r2SCAN+U run on Cr3MoO6 (R3) finished: formation energy from the elements = -2.25 eV/atom